crystal, space group, case, method, work function φ [eV]
SrNbO3, Pnma, (001) surface, DFT (r2SCAN), 2.7